DFT results

PET-MAD-S 1.6+D3(BJ) (machine-learned potential) gives Cs2PbZnF6 [Fm-3m] a lowest zone-centre optic mode frequency (negative when imaginary) of 74.82 cm⁻¹.
PBEsol gives ordered Ga0.625Al0.375P [No. 156] a lowest zone-centre optic mode frequency (negative when imaginary) of 37.88 cm⁻¹, a one-third of the trace of the high-frequency dielectric tensor of 9.656, an average κL at room temperature of 47.86 W m⁻¹ K⁻¹, an in-plane (⊥ c) lattice thermal conductivity at room temperature of 55.60 W m⁻¹ K⁻¹, a phonon thermal conductivity along the c-axis at room temperature of 32.38 W m⁻¹ K⁻¹ and a direction-averaged lattice contribution to the thermal conductivity at room temperature with every element isotopically pure of 49.48 W m⁻¹ K⁻¹.
PBEsol predicts that GaB4As4Sb [No. 44] (on the lattice of GaB4P4Sb) has a lowest zone-centre optic mode frequency (negative when imaginary) of 63.05 cm⁻¹.
PBEsol gives V2Os [No. 164] a lowest zone-centre optic mode frequency (negative when imaginary) of 163.1 cm⁻¹.
PBEsol gives BaMgAsBr [No. 129] (+1% biaxial strain in the (110) plane) a lowest zone-centre optic mode frequency (negative when imaginary) of 41.13 cm⁻¹, a one-third of the trace of the high-frequency dielectric tensor of 7.293 and a static refractive index n(0) averaged over directions of 2.701.
PBEsol gives Cu2Au2Ag [C2/c] (+0.75% biaxial strain in the (001) plane) a lowest zone-centre optic mode frequency (negative when imaginary) of 39.10 cm⁻¹.
PBEsol predicts that Ba2CuO3 [No. 71] (+1.5% biaxial strain in the (001) plane, other dimensions held) has a lowest zone-centre optic mode frequency (negative when imaginary) of 85.09 cm⁻¹.
PBEsol gives Fe5As [No. 65] a lowest zone-centre optic mode frequency (negative when imaginary) of 97.71 cm⁻¹.
Stillinger-Weber (force field) gives Zn3SeTe2 [No. 186] a lowest zone-centre optic mode frequency (negative when imaginary) of 32.27 cm⁻¹.
PET-OMat-S (machine-learned potential) predicts that SrMgCuSi2 [No. 119] has a lowest zone-centre optic mode frequency (negative when imaginary) of 106.0 cm⁻¹.
MACE-MPA-0 (machine-learned potential) predicts that MoNb5N6 [No. 187] has a lowest zone-centre optic mode frequency (negative when imaginary) of 56.21 cm⁻¹.
PET-OMAD-S+D3(BJ) (machine-learned potential) predicts that ordered Zr0.75Ti0.25S2 [No. 166] (at 2 GPa) has a lowest zone-centre optic mode frequency (negative when imaginary) of 59.20 cm⁻¹.
GAM gives In3AlAs2Sb2 [No. 156] (-2% uniaxial strain along [0001]) a lowest zone-centre optic mode frequency (negative when imaginary) of 30.29 cm⁻¹.
PBEsol predicts that Zn6S3Se2Te [No. 156] has a lowest zone-centre optic mode frequency (negative when imaginary) of 30.90 cm⁻¹.
r²SCAN+D3(BJ) gives W4S5Se3 [P3m1] (at 0.5 GPa) a lowest zone-centre optic mode frequency (negative when imaginary) of 17.92 cm⁻¹.
GFN1-xTB (tight binding) gives BeCu2Br4 [No. 121] a lowest zone-centre optic mode frequency (negative when imaginary) of 54.57 cm⁻¹.
r2SCAN predicts that RbKO [No. 216] has a lowest zone-centre optic mode frequency (negative when imaginary) of 131.3 cm⁻¹.
PET-OMAD-S+D3(BJ) (machine-learned potential) gives In2Ga2STe3 [No. 156] (+3% biaxial strain in the (0001) plane) a lowest zone-centre optic mode frequency (negative when imaginary) of 12.49 cm⁻¹.
GFN1-xTB (tight binding) predicts that spinel titanium disulphide has a lowest zone-centre optic mode frequency (negative when imaginary) of 23.23 cm⁻¹.
PBEsol predicts that Ba3Sr3P3ICl2 [No. 8] (-3.6% biaxial strain in the (001) plane, other dimensions held) has a lowest zone-centre optic mode frequency (negative when imaginary) of 61.68 cm⁻¹.
PBEsol predicts that Ir2CdAl [P4/mmm] has a lowest zone-centre optic mode frequency (negative when imaginary) of 99.08 cm⁻¹.
EAM (force field) gives 2H-metallic silver (+6.75% shear strain between [0001] and [11-20]) a lowest zone-centre optic mode frequency (negative when imaginary) of 70.97 cm⁻¹.
r2SCAN predicts that Ba2TaO4 [No. 139] (at 2 GPa) has a lowest zone-centre optic mode frequency (negative when imaginary) of 96.02 cm⁻¹.
MACE-MPA-0 (machine-learned potential) predicts that Sr2Cu2ZnO2Se2 [I4/mmm] has a lowest zone-centre optic mode frequency (negative when imaginary) of 22.59 cm⁻¹.